DFT results

CsFeCr2O8 [P-3]
functional: r²SCAN+U
distance to the next valence band of its spin: 0.01 eV